First-principles data

1. tetragonal ZnRh5Ni2Y2 [#127]: DFT (r2SCAN) Y 4d projected DOS at the Fermi level (states/eV per Y atom) 0.23, Ni 3d projected DOS at the Fermi level (states/eV per Ni atom) 0.86, Rh 4d projected DOS at the Fermi level (states/eV per Rh atom) 0.87, Zn 3d projected DOS at the Fermi level (states/eV per Zn atom) 0.025
2. RuRh5Pt2 [I4/mmm]: DFT (r2SCAN) volume 14.1 A^3/atom